We ran r2SCAN meta-GGA on a Ga atom (bonded to 5 O; 3.28 Å from the defect) at an O vacancy holding one H (charge -1; as H on metal; the missing O was bonded to 1 In and 3 Ga; nearest metals Ga at 1.8 Å, Ga at 2.0 Å, In at 2.5 Å, Ga at 2.5 Å and Ga at 3.1 Å) in amorphous In-Ga-Zn-O (In:Ga:Zn = 1:4:1) (remark: not checked against measurements; a learned potential made the glass; metals trap two of the electrons, and in HSE06 such forms are almost never as stable as charge +1; without the cell's charged background, about 0.2 eV higher per unit of positive charge; with the core hole its sign may differ) and found that its initial-state Ga 1s core-level shift (CLS) from the mean Ga binding energy in the defect-free film is 0.19 eV and its initial-state Ga 1s core-level binding energy shift relative to the same atom in the defect-free structure is 0.12 eV. When a Ga atom (bonded to 4 O; 3.54 Å from the defect) at an O vacancy (charge 0; the missing O was bonded to 3 Ga; nearest metals Ga at 1.4 Å, Ga at 1.6 Å, Ga at 2.0 Å, Zn at 3.4 Å and Ga at 3.5 Å) in amorphous Ga-Zn oxide (Ga:Zn = 2:1) is calculated with r2SCAN meta-GGA (remark: not checked against measurements; a learned potential made the glass; with the core hole its sign may differ), the initial-state Ga 1s core-level shift (CLS) from the mean Ga binding energy in the defect-free film is 0.11 eV and the initial-state Ga 1s core-level binding energy shift relative to the same atom in the defect-free structure is 0.02 eV. When a Ga atom (neighbours O at 1.80, 1.86 and 1.92 Å; H at 1.62 Å; nearest metal Zn at 2.89 Å; 1.6 Å from the defect) at an O vacancy holding two H (charge +2; as one H on metal and a hydroxyl; the missing O was bonded to 1 Ga and 3 Zn; nearest metals Ga at 1.6 Å, Zn at 2.1 Å, Zn at 2.1 Å, Zn at 2.6 Å and In at 3.4 Å) in amorphous In-Ga-Zn-O (In:Ga:Zn = 1:3:6) is calculated with r2SCAN meta-GGA (remark: not checked against measurements; a learned potential made the glass; without the cell's charged background, about 0.2 eV higher per unit of positive charge; with the core hole its sign may differ), the initial-state Ga 1s core-level shift (CLS) from the mean Ga binding energy in the defect-free film is 0.73 eV and the initial-state Ga 1s core-level binding energy shift relative to the same atom in the defect-free structure is 0.94 eV. When a Ga atom (bonded to 4 O; 3.92 Å from the defect) at an O vacancy (charge 0; the missing O was bonded to 3 In; nearest metals In at 1.6 Å, In at 2.2 Å, In at 2.6 Å, In at 2.8 Å and Ga at 3.0 Å) in amorphous In-Ga-O with In:Ga = 3:1 is calculated with r2SCAN meta-GGA (remark: not checked against measurements; a learned potential made the glass; with the core hole its sign may differ), the initial-state Ga 1s core-level shift (CLS) from the mean Ga binding energy in the defect-free film is 0.02 eV and the initial-state Ga 1s core-level binding energy shift relative to the same atom in the defect-free structure is 0.06 eV. When a Ga atom (bonded to 4 O; 3.14 Å from the defect) at interstitial H (charge -1; as H on metal; nearest metals In at 1.8 Å, Ga at 2.2 Å, Zn at 2.6 Å, Zn at 2.7 Å and Ga at 2.9 Å) in amorphous In-Ga-Zn-O (In:Ga:Zn = 5:1:6) is calculated with r2SCAN meta-GGA (remark: not checked against measurements; a learned potential made the glass; usually not the lowest form at this charge; without the cell's charged background, about 0.2 eV higher per unit of positive charge; with the core hole its sign may differ), the initial-state Ga 1s core-level shift (CLS) from the mean Ga binding energy in the defect-free film is 0.43 eV and the initial-state Ga 1s core-level binding energy shift relative to the same atom in the defect-free structure is 0.04 eV. We ran r2SCAN meta-GGA on a Ga atom (bonded to 4 O; 1.96 Å from the defect) at an O vacancy (charge +2; the missing O was bonded to 2 Ga and 1 Zn; nearest metals Ga at 2.0 Å, Ga at 2.1 Å, Zn at 2.5 Å, Ga at 3.6 Å and Zn at 3.7 Å) in amorphous Ga-Zn-O with Ga:Zn = 5:1 (remark: not checked against measurements; a learned potential made the glass; without the cell's charged background, about 0.2 eV higher per unit of positive charge; with the core hole its sign may differ) and found that its initial-state Ga 1s core-level shift (CLS) from the mean Ga binding energy in the defect-free film is 0.84 eV and its initial-state Ga 1s core-level binding energy shift relative to the same atom in the defect-free structure is 0.58 eV. We ran r2SCAN meta-GGA on a Ga atom (with a share of the trapped electrons; neighbours O at 1.86, 1.97 and 2.11 Å; nearest metal Zn at 2.59 Å; 1.55 Å from the defect) at an O vacancy (charge 0; the missing O was bonded to 2 Ga and 1 Zn; nearest metals Ga at 1.6 Å, Zn at 1.7 Å, Ga at 2.8 Å, Zn at 3.0 Å and Ga at 3.2 Å) in amorphous Ga-Zn-O with Ga:Zn = 1:1 (remark: not checked against measurements; a learned potential made the glass; with the core hole its sign may differ) and found that its initial-state Ga 1s core-level shift (CLS) from the mean Ga binding energy in the defect-free film is 0.06 eV and its initial-state Ga 1s core-level binding energy shift relative to the same atom in the defect-free structure is -0.16 eV. We ran r2SCAN meta-GGA on a Ga atom (bonded to 4 O; 2.66 Å from the defect) at an O vacancy (charge +2; the missing O was bonded to 3 Ga; nearest metals Ga at 2.4 Å, Ga at 2.5 Å, Ga at 2.7 Å, Ga at 3.1 Å and Ga at 3.7 Å) in amorphous Ga<sub>2</sub>O<sub>3</sub> (a-Ga<sub>2</sub>O<sub>3</sub>) (remark: not checked against measurements; a learned potential made the glass; includes a lasting rearrangement of the glass; without the cell's charged background, about 0.2 eV higher per unit of positive charge; with the core hole its sign may differ) and found that its initial-state Ga 1s core-level shift (CLS) from the mean Ga binding energy in the defect-free film is -0.02 eV and its initial-state Ga 1s core-level binding energy shift relative to the same atom in the defect-free structure is 0.13 eV. When a Ga atom (with a share of the trapped electrons; neighbours O at 1.88, 1.89 and 2.01 Å; nearest metal In at 2.80 Å; 1.45 Å from the defect) at an O vacancy (charge 0; the missing O was bonded to 2 In, 1 Ga and 1 Zn; nearest metals Ga at 1.4 Å, In at 2.0 Å, In at 2.2 Å, Zn at 2.6 Å and Ga at 3.2 Å) in amorphous In-Ga-Zn oxide (In:Ga:Zn = 3:1:1) is calculated with r2SCAN meta-GGA (remark: not checked against measurements; a learned potential made the glass; it may ionize in a larger cell; with the core hole its sign may differ), the initial-state Ga 1s core-level shift (CLS) from the mean Ga binding energy in the defect-free film is 0.15 eV and the initial-state Ga 1s core-level binding energy shift relative to the same atom in the defect-free structure is -0.03 eV. When a Ga atom (bonded to 5 O; 3.64 Å from the defect) at an O vacancy with one H 2.9 Å away (charge -1; as H on metal; the missing O was bonded to 1 In and 2 Ga; the metals nearest to the vacant site are Ga at 1.4 Å, Ga at 1.6 Å, In at 2.2 Å, Ga at 2.8 Å and Ga at 3.5 Å) in amorphous In-Ga-Zn-O (In:Ga:Zn = 2:3:1) is calculated with r2SCAN meta-GGA (remark: not checked against measurements; a learned potential made the glass; metals trap two of the electrons, and in HSE06 such forms are almost never as stable as charge +1; without the cell's charged background, about 0.2 eV higher per unit of positive charge; with the core hole its sign may differ), the initial-state Ga 1s core-level shift (CLS) from the mean Ga binding energy in the defect-free film is -0.51 eV and the initial-state Ga 1s core-level binding energy shift relative to the same atom in the defect-free structure is 0.02 eV. We ran r2SCAN meta-GGA on a Ga atom (bonded to 4 O; 3.42 Å from the defect) at an O vacancy (charge +2; the missing O was bonded to 2 In and 1 Zn; nearest metals In at 2.3 Å, Zn at 2.6 Å, Zn at 2.8 Å, In at 2.9 Å and Zn at 3.2 Å) in amorphous In-Ga-Zn-O (In:Ga:Zn = 2:1:2) (remark: not checked against measurements; a learned potential made the glass; without the cell's charged background, about 0.2 eV higher per unit of positive charge; with the core hole its sign may differ) and found that its initial-state Ga 1s core-level shift (CLS) from the mean Ga binding energy in the defect-free film is 0.14 eV and its initial-state Ga 1s core-level binding energy shift relative to the same atom in the defect-free structure is 0.05 eV. We ran r2SCAN meta-GGA on a Ga atom (bonded to 4 O; 3.78 Å from the defect) at an O vacancy (charge 0; the missing O was bonded to 2 In and 1 Ga; nearest metals In at 1.4 Å, In at 2.3 Å, Ga at 2.4 Å, In at 3.1 Å and Zn at 3.2 Å) in a-InGaZnO<sub>4</sub> (cooling rate 3 K/ps) (remark: not checked against measurements; a learned potential made the glass; with the core hole its sign may differ) and found that its initial-state Ga 1s core-level shift (CLS) from the mean Ga binding energy in the defect-free film is 0.27 eV and its initial-state Ga 1s core-level binding energy shift relative to the same atom in the defect-free structure is 0.13 eV.